Calculated properties

Task: estimate the DFT (r2SCAN) result for the (001) surface of TmAu2 (space group I4/mmm) (4.5 Å film).
Answer: net magnetic moment μ 0.5 μ_B/atom

Task: estimate the r2SCAN+D3(BJ) result for an ultrathin sheet of Mo₂VSe₅Te (space group Cm) (layer number N = 1).
Answer: cleavage energy Ecl 0.4 J m-2